LDA predicts that Sb substituting for Al (next to 6 Al and 6 Co) in Co2Al5 in P63/mmc (1 in 20) (remark: doubtful: the average over energy may be far from the value at the Fermi level itself, and can even change the other way) has a density of electronic states g(E) within roughly 0.4 eV on either side of the Fermi level of 0.324 states/eV per atom.